| formula | functional | Zr-Br separation at the saddle point for the dissociating bond [Å] | magnitude of the imaginary frequency at the transition state in the rigid-slab approximation [cm⁻¹] | net charge on the adsorbate at the saddle point (Bader partitioning) [e] | zero-point vibrational energy correction to the forward reaction barrier [eV] |
|---|---|---|---|---|---|
| ZrBr$_{3}$–Br bond-breaking step ZrBr$_{4}$* → ZrBr$_{3}$* + Br* on Al-terminated D023-ZrAl$_{3}$(110) | rev-vdW-DF2 | 5.63 | 25 | -1.44 | -0.01 |